DFT results

1. Rh4Si5 (space group P21/m, no. 11): r²SCAN Rh–Si nearest-neighbor distance 2.30 Å
2. Al3IrY10 (space group P63/mmc, no. 194), neutral vacancy on the Y sublattice, site 2a at 0 0 0, Y-rich: r²SCAN unrelaxed formation energy E_f 1.46 eV, total magnetic moment change ΔM 0.0 μB
3. Pd2Si0.762As0.238 (space group P-62m), random alloy: r²SCAN cell volume per atom 14 Å3/atom
4. Cu2S (space group P43212, no. 96), Cl dopant on a S site, in the growth that favours it most: r²SCAN with HSE06 band edges charge-state +1 formation energy (EF at the VB maximum) 0.28 eV, charge-state 0 formation energy (EF at the VB maximum) 1.84 eV, charge-state -1 formation energy (EF at the VB maximum) 3.55 eV
5. Ir5NiMg2B2 (space group P4/mbm, no. 127), (100) surface, Mg termination above Ir: r²SCAN electron work function 4.5 eV
6. WSi2O6 (space group C2/c, no. 15), Si–W antisite pair, charge: 0: r²SCAN+U site-exchange energy for two neighboring atoms 2.21 eV
7. Ba2MgUO6 (space group Fm-3m), (100) surface, ending in Ba2O2 over MgUO4, from the bulk band edges: r²SCAN E_vac − E_CBM 2.1 eV
8. BaS (space group Pm-3m), (110) surface, ending in BaS over BaS, from the bulk band edges: r²SCAN+rVV10 valence band maximum below the vacuum level 4.2 eV [experiment: BaS (cubic, Fm-3m): ionisation energy = 4.9 eV (298 K, photoelectric threshold)]
9. MoErO4Cl (space group C2/m, no. 12), O antisite on the Cl site: r²SCAN with HSE06 band edges number of singly occupied orbitals in the +1 charge state 0.00, number of singly occupied orbitals in the 0 charge state 1, number of singly occupied orbitals in the -1 charge state 0.00
10. Nb1.75Bi0.25O5 (space group C2/c), random alloy: r²SCAN formation enthalpy -2.6 eV/atom
11. pseudowollastonite-type SrGeO3 (space group C2/c), (10-1) surface, ending in O over Sr: r²SCAN occupied surface-state energy relative to the VBM 0.64 eV, half the trace of the surface stress tensor (tensile positive) 0.1 N/m
12. SnCa (space group Cmcm, no. 63), (110) surface, Ca termination above Sn: r²SCAN specific surface energy 0.8 J m⁻²
13. LaNbO4 (space group I41/a), (101) surface, ending in LaO over O, from the bulk band edges: HSE06 valence band maximum below the vacuum level 6.3 eV
14. Ti4P3 (space group I-43d, no. 220), (110) surface, half a layer of Ti termination above TiP: r²SCAN half the trace of the surface stress tensor (tensile positive) 1.5 N/m
15. MgCa2BaSi2O8 (space group P-3, no. 147), vacancy on the O sublattice, site 6g at 0.12 0.35 0.68: r²SCAN with HSE06 band edges (remark: further charges may be stable) ZPL position for hole capture by a center of charge +1 3.67 eV, lattice reorganization energy λ (h⁺ capture, initial q = +1) 2.82 eV, average phonon energy for hole capture in charge state +1 42 meV, lower bound to the Huang-Rhys S factor for hole capture at a centre in charge state +1 67.1, classical activation energy for non-radiative capture of a hole by the defect with charge +1 0.06 eV
16. InCdPS (space group R3m, no. 160), Mn dopant on an In site: HSE06 (0/1−) charge transition level above the VBM 0.45 eV, (0/1−) charge transition level below the CBM 1.13 eV
17. SrSn(PO4)2 (space group C2/c), Al on Sn's site: HSE06 (remark: further charges may be stable) (0/1−) charge transition level above the VBM 0.73 eV, (0/1−) charge transition level below the CBM 5.09 eV
18. Zr3SiO8 (space group I-42m), Zr vacancy, site 4d at 0 0.5 0.25, in the growth that favours it most: r²SCAN with HSE06 band edges (remark: further charges may be stable) formation energy for EF in the middle of the band gap 2.61 eV
19. BaO, neutral O vacancy, rock-salt, charge 0: CCSD(T) embedded in RPA+ (remark: HSE06's own value at that k-point differs by 0.33 eV from that with the cell's usual sampling, so the defect's levels disperse or its state differs; this method missed its lab check) ΔEf referenced to half a gas-phase O2 molecule 6.62 eV
20. h-BN (space group P63/mmc), Mg on B's site next to Mg on B's site: PBE0 (remark: the host may rearrange around Mg_B–Mg_B(+1); Mg_B–Mg_B can rearrange into a lower defect) binding energy Eb (positive = bound) for (Mg_B–Mg_B)^• formed from Mg_B^× + Mg_B^• 2.93 eV
21. CoYC (space group P42/mmc, no. 131), (101) surface, half a layer of Co termination above Y: r²SCAN sphere-integrated magnetisation of the outermost cobalt atoms 1.64 μB
22. Nb3TiO6 (space group R-3, no. 148), (11-20) surface, O termination above O (out of NbO2), NbO (out of NbO2) and NbO, from the bulk band edges: r²SCAN+U E_vac − E_CBM 4.5 eV
23. monoclinic HfO2, Nb dopant on a Hf site next to a S dopant on an O site: HSE06 (remark: a level of Nb_Hf–S_O may be missing) binding energy Eb (positive = bound) for EF at midgap 0.25 eV, binding energy Eb (positive = bound) for neutral pair from neutral constituents 0.35 eV
24. Sn5Al4Li9 (space group P-3m1, no. 164), (0001) surface, Li termination above Sn: r²SCAN electron work function 2.9 eV